{"formula": "Mg1 O6 Pt3", "sg": "C2/m, #12", "xc": "harmonic phonons in HSE06 (as a correction to r²SCAN's)", "HSE06 rms displacement of Mg along one axis at 298 K [Å]": 0.077, "Mg phonon band center from HSE06 [cm-1]": 341}